Simulation summary

At the r2SCAN+D4 level, Ca4BiSeSI (I-4m2) (remark: doubtful) shows a hole eff. mass (directional harmonic avg.) of 0.454 mₑ.

According to HSE06 hybrid DFT, CrCdInF$_{6}$ (P312, no. 149) has a hole eff. mass (directional harmonic avg.) of 2.325 mₑ, an isotropic shear modulus μ (Hill approximation) of 9.75 GPa, a modulus of elasticity (Hill average) of 26.49 GPa, an elastic constant C$_{11}$ of 66.77 GPa, an elastic constant C$_{12}$ of 44.88 GPa and an elastic constant C$_{13}$ of 18.76 GPa.

According to r2SCAN meta-GGA, Li$_{4}$CdN$_{2}$ (R$\bar{3}$m, no. 166) has a hole eff. mass (directional harmonic avg.) of 1.209 mₑ.

According to DFT (PBEsol), BaLaAgS$_{2}$Se (Cmcm, no. 63) has a hole eff. mass (directional harmonic avg.) of 0.553 mₑ.

At the rSCAN level, KCdCl$_{2}$Br (P4/mmm, no. 123) (remark: doubtful) shows a hole eff. mass (directional harmonic avg.) of 0.564 mₑ.

At the r2SCAN meta-GGA level, RbKAu2C4 (I4/mmm) shows a hole eff. mass (directional harmonic avg.) of 0.709 mₑ, a highest phonon frequency at q = 0 for the cell used in the calculation of 2027 cm-1 and an alloy formation enthalpy from the P4/mmm parent compounds KAuC$_{2}$ and RbAuC$_{2}$ of 4.965 meV atom⁻¹.

According to DFT-LDA, BaAu$_{2}$SnSe$_{4}$ (I222, no. 23) has a hole eff. mass (directional harmonic avg.) of 0.550 mₑ.

According to DFT-LDA, Cs$_{2}$BaCl$_{4}$ (I4/mmm, no. 139) (remark: doubtful) has a hole eff. mass (directional harmonic avg.) of 3.639 mₑ.

At the r2SCAN meta-GGA level, NaAcPb2SeS3 (Immm) shows a hole eff. mass (directional harmonic avg.) of 0.183 mₑ, a highest phonon frequency at q = 0 for the cell used in the calculation of 218.1 cm-1 and an alloy formation enthalpy from the I4/mmm parent compounds NaAcPb$_{2}$S$_{4}$ and NaAcPb$_{2}$Se$_{4}$ of 11.87 meV atom⁻¹.

According to r2SCAN meta-GGA, MgIn$_{2}$PbCl$_{6}$ (R3, no. 146) has a hole eff. mass (directional harmonic avg.) of 2.511 mₑ, an elastic constant C$_{11}$ of 30.40 GPa, an elastic constant C$_{12}$ of 40.10 GPa, an elastic constant C$_{13}$ of 18.44 GPa and an elastic constant C$_{33}$ of 13.17 GPa.

At the r2SCAN+SOC level, Ti$_{4}$Pt$_{4}$In$_{2}$BiSb (I$\bar{4}$, no. 82) shows a hole eff. mass (directional harmonic avg.) of 0.732 mₑ.

At the mBJ level, BaMgO$_{2}$ (P4/nmm, no. 129) (remark: doubtful) shows a hole eff. mass (directional harmonic avg.) of 1.753 mₑ.